[r2SCAN + transition-state theory] interstitial H in amorphous In-Hf-O with an In/Hf atomic ratio of 5/1, independent structural model 3 with 155 atoms (remark: a learned potential made the glass; the activation energy is too high, to judge by measurements on In-Ga-Zn oxides): log10 of the defect's diffusivity in cm²/s (charge +1, at 100 °C) = -16.8, log10 of the defect's diffusivity in cm²/s (charge +1, at 200 °C) = -13.6, log10 of the defect's diffusivity in cm²/s (charge +1, at 300 °C) = -11.5, log10 of the defect's diffusivity in cm²/s (charge +1, at 400 °C) = -10.1
[HISS + transition-state theory with r2SCAN prefactors] interstitial H in amorphous In-Ga-Zn oxide (In:Ga:Zn = 1:2:1), 171-atom sample no. 8 (remark: a learned potential made the glass; the activation energy is too high, to judge by measurements): log10 of the defect's diffusivity in cm²/s (charge +1, at 100 °C) = -21.6, log10 of the defect's diffusivity in cm²/s (charge +1, at 200 °C) = -17.3, log10 of the defect's diffusivity in cm²/s (charge +1, at 300 °C) = -14.4, log10 of the defect's diffusivity in cm²/s (charge +1, at 400 °C) = -12.5
[HSE06 (relaxed in HSE06) + transition-state theory with r2SCAN prefactors] interstitial H in amorphous InGaZnO4 of low density (4.75 g/cm³), 168-atom sample no. 3 (remark: a learned potential made the glass; the activation energy is too high, to judge by measurements): log10 of the defect's diffusivity in cm²/s (charge +1, at 100 °C) = -22.4, log10 of the defect's diffusivity in cm²/s (charge +1, at 200 °C) = -18.0, log10 of the defect's diffusivity in cm²/s (charge +1, at 300 °C) = -15.2, log10 of the defect's diffusivity in cm²/s (charge +1, at 400 °C) = -13.2
[r2SCAN + transition-state theory] O vacancy in amorphous In–Ga–Zn–O with a cation ratio In:Ga:Zn of 4:1:1, independent structural model 1 with 174 atoms (remark: a learned potential made the glass; not checked against measurements): log10 of the defect's diffusivity in cm²/s (charge +2, at 100 °C) = -17.2, log10 of the defect's diffusivity in cm²/s (charge +2, at 200 °C) = -13.7, log10 of the defect's diffusivity in cm²/s (charge +2, at 300 °C) = -11.6, log10 of the defect's diffusivity in cm²/s (charge +2, at 400 °C) = -10.1
[DD-PBE0 + transition-state theory with r2SCAN prefactors] O vacancy in amorphous In–Ga–Zn–O with a cation ratio In:Ga:Zn of 3:2:1, independent structural model 1 with 174 atoms (remark: a learned potential made the glass; not checked against measurements): log10 of the defect's diffusivity in cm²/s (charge +2, at 300 °C) = -13.4
[DD-PBE0 + transition-state theory with r2SCAN prefactors] H_i defect in amorphous In-Sn-Zn oxide, cation ratio In:Sn:Zn = 1:1:1, independent structural model 1 with 150 atoms (remark: a learned potential made the glass; the activation energy is too high, to judge by measurements on In-Ga-Zn oxides): log10 of the defect's diffusivity in cm²/s (charge +1, at 100 °C) = -21.7, log10 of the defect's diffusivity in cm²/s (charge +1, at 200 °C) = -17.4, log10 of the defect's diffusivity in cm²/s (charge +1, at 300 °C) = -14.7, log10 of the defect's diffusivity in cm²/s (charge +1, at 400 °C) = -12.8
[r2SCAN + transition-state theory] interstitial H in amorphous In-Ga-Zn oxide (In:Ga:Zn = 2:1:1), 171-atom sample no. 3 (remark: a learned potential made the glass; the activation energy is too high, to judge by measurements): log10 of the defect's diffusivity in cm²/s (charge +1, at 100 °C) = -17.3, log10 of the defect's diffusivity in cm²/s (charge +1, at 200 °C) = -13.9, log10 of the defect's diffusivity in cm²/s (charge +1, at 300 °C) = -11.7, log10 of the defect's diffusivity in cm²/s (charge +1, at 400 °C) = -10.1
[HSE06 (relaxed in HSE06) + transition-state theory with r2SCAN prefactors] interstitial H in amorphous Sn-Zn oxide (Sn:Zn = 1:1), 155-atom sample no. 6 (remark: a learned potential made the glass; the activation energy is too high, to judge by measurements on In-Ga-Zn oxides): log10 of the defect's diffusivity in cm²/s (charge +1, at 100 °C) = -16.5, log10 of the defect's diffusivity in cm²/s (charge +1, at 200 °C) = -13.2, log10 of the defect's diffusivity in cm²/s (charge +1, at 300 °C) = -11.1, log10 of the defect's diffusivity in cm²/s (charge +1, at 400 °C) = -9.7